formula	symmetry	system	theory	remark	surface energy per unit area [J m-2]
Hf3SnO8(11-1) surface	P1, No. 1	-	r2SCAN	-	1.4
PdTeCl2	P-1	(111) surface	r2SCAN+rVV10	-	0.3
BaLaMgRuO6(01-12) surface	R3, No. 146	-	r2SCAN	may be polar	1.3
EuGd2Te4(100) surface	Pnma, No. 62	-	r2SCAN	-	0.4
WSi(100) surface	P213, No. 198	-	r2SCAN	-	2.5
CaCu5-type YNi5(20-21) surface	-	-	r2SCAN	-	2.1
As2OS2	P4/nmm	(101) surface	r2SCAN+rVV10	perhaps lowered by a distortion	0.2
La2Pd3Si(01-15) surface	R-3m, No. 166	-	r2SCAN	-	1.0
TmRhO3	Pnma	(301) surface	r2SCAN+rVV10	may be polar	2.4
Rb3Se2S	P-62m	(10-10) surface	r2SCAN+rVV10	-	0.4
RuC4O4	Ibam	(100) surface	r2SCAN+rVV10	-	0.1
Co19Si8B4(20-1) surface	C2, No. 5	-	r2SCAN	-	2.5
Hf5Ru3(103) surface	P4/mmm, No. 123	-	r2SCAN	-	2.3
cubic perovskite SrNbO3	Pm-3m	(110) surface	r2SCAN	-	1.5
wurtzite beryllium monoxide(11-20) surface	-	-	r2SCAN+rVV10	-	1.8
CaPdIn4(010) surface	Cmcm, No. 63	-	r2SCAN+rVV10	-	1.0
Pt3Ge2(100) surface	Cmcm, No. 63	-	r2SCAN	-	1.1
Mg3CdS4	P-43m	(221) surface	r2SCAN	may be polar	0.9
Sn2As2Te5(0001) surface	P-3m1, No. 164	-	r2SCAN+rVV10	-	0.2
SrCo2In9	P6/mmm	(21-31) surface, no spin	r2SCAN	-	0.8
Li2Ni3Zn4	P-3m1	(11-20) surface, no spin	r2SCAN	-	1.3
AgZnInSe3(100) surface	C2221, No. 20	-	r2SCAN+rVV10	-	0.6
CaGdPd2As2(10-14) surface	P63/mmc, No. 194	-	r2SCAN	-	1.0
YRh3(20-23) surface	P63/mmc, No. 194	-	r2SCAN	-	2.0
Sc9Al3N2(0001) surface	P-3m1, No. 164	-	r2SCAN	-	1.3
MgAg5(010) surface	Cmmm, No. 65	-	r2SCAN	-	1.0
Fe2MnAl(100) surface	I4/mmm, No. 139	-	r2SCAN	-	1.9
MgBeSn2As4	I-4	(121) surface	r2SCAN+rVV10	-	0.9
Ba3Al3Si2(130) surface	Cmcm, No. 63	-	r2SCAN	-	0.6
ScPtGe	Pnma	(210) surface	r2SCAN	-	1.5
NaAuTe(11-24) surface	P63/mmc, No. 194	-	r2SCAN	-	0.2
rhombohedral silver antimony ditelluride(10-14) surface	-	-	r2SCAN	-	0.2